| Formula | Symmetry | System | Theory | Remark | Result |
|---|---|---|---|---|---|
| InGaAl10N10As2 | P1 | +3% uniaxial strain along [100] | r²SCAN | - | D(E) averaged from about 0.4 eV below to about 0.4 eV above E_F 0.040 states/eV per atom; energy relative to the unstrained structure 6.309 meV atom⁻¹; axial stress under uniaxial loading (tensile positive) 5.429 GPa |
| Pd2Sc7Te2 | Imm2 | - | WC | - | D(E) averaged from about 0.4 eV below to about 0.4 eV above E_F 0.995 states/eV per atom |
| PbZnCu2S4 | Ama2 | - | HSE06 | - | D(E) averaged from about 0.4 eV below to about 0.4 eV above E_F 0.283 states/eV per atom |
| AuCo3N | P-4m2 | - | PBEsol | not the ground state; doubtful: the average over energy may be far from the value at the Fermi level itself, and can even change the other way | D(E) averaged from about 0.4 eV below to about 0.4 eV above E_F 1.557 states/eV per atom |
| Pb7In3O2 | Cmmm | - | r²SCAN | - | D(E) averaged from about 0.4 eV below to about 0.4 eV above E_F 0.393 states/eV per atom |
| Ba5Ga6 | P-6m2 | on the lattice of Ba5Al6 | PBEsol | - | D(E) averaged from about 0.4 eV below to about 0.4 eV above E_F 0.616 states/eV per atom; G_VRH 17.29 GPa; VRH-averaged elastic modulus E 41.88 GPa; single-crystal elastic constant C11 50.48 GPa; single-crystal elastic constant C12 8.86 GPa; single-crystal elastic constant C13 13.32 GPa |
| MgGe6 | Cmcm | - | r²SCAN | - | D(E) averaged from about 0.4 eV below to about 0.4 eV above E_F 0.293 states/eV per atom |
| Lu2Nb2O7 | Fd-3m | - | PBEsol | - | D(E) averaged from about 0.4 eV below to about 0.4 eV above E_F 0.425 states/eV per atom |
| ordered FeCoSi0.25Ge0.75 | Cm | - | PBEsol | - | D(E) averaged from about 0.4 eV below to about 0.4 eV above E_F 1.038 states/eV per atom; near-E_F spin polarization -43.58 %; max. atomic spin moment m_s 2.122 μB; E − E(Pm ordering) -1.230 meV atom⁻¹ |
| Al8Fe4La | I4/mmm | - | r2SCAN+rVV10 | - | D(E) averaged from about 0.4 eV below to about 0.4 eV above E_F 0.514 states/eV per atom; near-E_F spin polarization -41.07 %; max. atomic spin moment m_s 2.093 μB |
| RhSrAs | P2_13 | - | HSE06 | - | D(E) averaged from about 0.4 eV below to about 0.4 eV above E_F 0.224 states/eV per atom |
| Al4Pt9Ir3 | Amm2 | - | r²SCAN | - | D(E) averaged from about 0.4 eV below to about 0.4 eV above E_F 0.597 states/eV per atom |
| copper indium diselenide | C2/m | ordering with P2/m symmetry, 50% of pairs unlike | HSE06 | - | D(E) averaged from about 0.4 eV below to about 0.4 eV above E_F 0.309 states/eV per atom |
| Sn2AuAgPd4 | P4/nmm | - | LDA | - | D(E) averaged from about 0.4 eV below to about 0.4 eV above E_F 0.426 states/eV per atom |
| TiNb2Ba3O9 | P-3m1 | pressurized to 20 GPa | PBEsol | - | D(E) averaged from about 0.4 eV below to about 0.4 eV above E_F 0.199 states/eV per atom |
| GaPdBa | P2_1/c | - | rev-vdW-DF2 | - | D(E) averaged from about 0.4 eV below to about 0.4 eV above E_F 0.634 states/eV per atom |
| Ba2SrFe3O9 | P-3m1 | - | HSE06 | - | D(E) averaged from about 0.4 eV below to about 0.4 eV above E_F 0.091 states/eV per atom; near-E_F spin polarization 96.16 %; max. atomic spin moment m_s 3.713 μB |
| Hf3SnS5Te3 | P3m1 | - | HSE06 | - | D(E) averaged from about 0.4 eV below to about 0.4 eV above E_F 0.162 states/eV per atom |
| InB7N8 | Imm2 | - | r2SCAN+D3(BJ) | - | D(E) averaged from about 0.4 eV below to about 0.4 eV above E_F 0.039 states/eV per atom |
| TaTiO4 | P2/c | - | PBEsol | - | D(E) averaged from about 0.4 eV below to about 0.4 eV above E_F 0.462 states/eV per atom; near-E_F spin polarization 56.37 %; max. atomic spin moment m_s 0.719 μB; E − E(P21/c ordering) -7.288 meV atom⁻¹ |
| YGaB6N8 | Pmm2 | pressurized to 1 GPa | r²SCAN | - | D(E) averaged from about 0.4 eV below to about 0.4 eV above E_F 0.102 states/eV per atom |
| WBaO3 | Pm-3m | - | r²SCAN | - | D(E) averaged from about 0.4 eV below to about 0.4 eV above E_F 0.350 states/eV per atom |
| GaNiMo4S8 | F-43m | using the Cr4NiGaS8 cell parameters | HSE06 | - | D(E) averaged from about 0.4 eV below to about 0.4 eV above E_F 0.393 states/eV per atom |
| InCoSrO6 | P-31c | - | r2SCAN-L | - | D(E) averaged from about 0.4 eV below to about 0.4 eV above E_F 0.644 states/eV per atom; near-E_F spin polarization -99.12 %; max. atomic spin moment m_s 1.209 μB |